First-principles data

HSE06 predicts that Sn5SrTe6 (space group C2/m) has a volume per atom of 33.2 Å^3/atom.
HSE06 predicts that Ta3Mo (space group P4/mmm) has a theoretical E_gap of 0.00 eV.
PBEsol predicts that AuRhO2 (space group P63/mmc) has a Debye temperature derived from elastic moduli of 306.8 K.
r2SCAN+SOC predicts that ScZrRuCo (space group F-43m) (on the lattice of ScZrRuIr) (remark: doubtful: the cells may be in different spin or electronic states, so their differences needn't come from the stated change) has a density of states within about 0.2 eV of the Fermi energy of 0.388 states/eV per atom.